Calculated properties

compound, space group, method, remark, ΔE_mix vs. Cm CdZnS₂ and Cm MgZnS₂ [meV per atom]
monoclinic ordered Mg₀.₂₅Cd₀.₂₅Zn₀.₅S, Cm, optB86b-vdW, doubtful: it includes the strain energy of another functional's geometry, 1.012